Calculated properties

## ReRu on amorphous HfO2
r²SCAN results
remark: a learned potential made the glass
work function of the parted electrode: 4.454 eV
unrelaxed work of separation: 2.167 J/m²

## Au (001) on orthorhombic perovskite-type NaTaO3 (120)
r2SCAN+rVV10 results
remark: this method failed a lab check: a work of adhesion's change between two substrates
work of separation: 0.50 J/m²
work of adhesion (at most twice the metal's surface energy): 0.50 J/m²
contact angle: 130 degrees

## YPd3/ZnO (0001) metal-semiconductor junction
r²SCAN results
interface energy: -1.21 J/m²

## PaIr3 (110) on a SrCuAs (10-12) substrate
r2SCAN+rVV10 results
remark: this method failed a lab check: work of separation
work of separation: 2.90 J/m²

## a-SiO2/V3Ba interface
r²SCAN results
remark: a learned potential made the glass
effective work function: 2.690 eV
work function of the parted electrode: 2.234 eV

## Sc2S3 (001) on a SrSb2O6 (10-12) substrate
r2SCAN+rVV10 results
work of separation: 0.87 J/m²
shortest distance across: 1.89 Å
interface dipole: -0.07 eV

## YRh2 on α-Ga2O3(0001)
r2SCAN with HSE06 band edges results
remark: this method failed its lab check
electron barrier: 0.36 eV
hole barrier: 4.26 eV

## Au (001) on zircon-type ZrSiO4 (100)
r2SCAN+rVV10 results
spacing: 2.07 Å

## Ta(110) on MoO2(−101) (tugarinovite structure)
r2SCAN+rVV10 results
spacing: 0.99 Å

## Pm-3m FeNi3(100) on I4/m Ta4N5(001)
r2SCAN+rVV10 results
work of separation: 3.04 J/m²
shortest distance across: 1.99 Å
contact potential: 2.09 eV

## Au(001) on ZrO2(100) (polar orthorhombic hafnia structure)
r2SCAN+rVV10 results
spacing: 2.23 Å

## WN/6H-SiC (000-1) metal-semiconductor junction
r2SCAN with HSE06 band edges results
remark: this method failed its lab check
electron barrier: 0.28 eV
hole barrier: 2.62 eV
lab value: WN on SiC (4H): Schottky barrier for electrons = 0.91 eV (n-type, before anneal)

## TiC (100) on a Lu2Si2O7 (110) substrate
r2SCAN+rVV10 results
shortest distance across: 2.08 Å
interface dipole: 0.09 eV

## NiAl (110) on an Au2O3 (110) substrate
r2SCAN+rVV10 results
shortest distance across: 1.74 Å
interface dipole: -1.01 eV

## Mo (111)/CaGa4O7 (20-1) interface
r2SCAN+rVV10 with HSE06 band edges results
remark: this method failed a lab check: a barrier's change between two metals on one substrate
electron barrier: 0.71 eV
hole barrier: 3.78 eV

## Au/GaSb (001) metal-semiconductor junction
r2SCAN with HSE06 band edges results
remark: this method failed a lab check: a barrier's change between two contacts on one III–V crystal; this method failed a lab check: a barrier's change between two nitrides or other such compounds on Si or Ge
electron barrier: 0.43 eV
hole barrier: 0.11 eV
lab value: Au on GaSb: Schottky barrier for electrons = 0.6 eV (n-type, not corrected for image-force lowering, internal photoemission yield), Schottky barrier for holes = 0.1 eV (excess group-V element expected at interface)

## Gd3Si5/diamond (110) metal-semiconductor junction
r²SCAN results
interface energy: 3.47 J/m²

## TaCo3/β-Ga2O3 (100) metal-semiconductor junction
r2SCAN with HSE06 band edges results
remark: this method failed its lab check
electron barrier: 0.83 eV
hole barrier: 3.36 eV

## a-Hf0.5Si0.5O1.45N0.36–4H-SiC interface
dielectric-dependent PBE0 results
remark: a learned potential made the glass
calculated insulator gap: 5.797 eV

## a-La0.9Be0.1O0.88N0.38–GaN interface
r2SCAN with hybrid band edges results
remark: a learned potential made the glass
hole barrier: -0.914 eV

## WSi2 (101) on an YPO4 (100) substrate
r2SCAN+rVV10 results
remark: this method failed a lab check: work of separation
work of separation: 0.72 J/m²

## IrSi/ZnTe (001) metal-semiconductor junction
r2SCAN with HSE06 band edges results
remark: this method failed a lab check: a barrier's change between two contacts on one III–V crystal; this method failed a lab check: a barrier's change between two nitrides or other such compounds on Si or Ge
electron barrier: 1.00 eV
hole barrier: 0.96 eV

## Cd (10-10)/MoSi2N4 monolayer junction
r2SCAN+rVV10 results
change of vacuum level on adding the sheet: -0.351 eV

## CuAlSe2 (110)/Si (110) stack
r2SCAN+rVV10 with dielectric-dependent hybrid r2SCAN band edges results
remark: not checked against measurements
valence offset (film less substrate): -0.84 eV
conduction offset (film less substrate): 0.61 eV